Computed values

Calculations on monoclinic RuOF₂ (space group C2/c) with r2SCAN yield a largest local moment of 0.61 μ_B, a μ_0M_s of 0.00 T and an energy of the lowest non-ferromagnetic order relative to the ferromagnetic state of -70 meV per magnetic atom.